We ran r²SCAN-D4//ωB97X-D3(BJ) on an intermediate of the gas-phase reaction SiCl(CH3)3 + Si(NH2)4 → Si(CH3)3(NHSi(NH2)3) + HCl (singlet, whose only reacting bonds are the old H-N and the new Si-N; second reactant: a molecular model of an amino group; surface modeled: silicon nitride) (remark: not checked against measurements) and found that its enthalpy relative to the separated reactants at 298 K is 3.4 kJ/mol.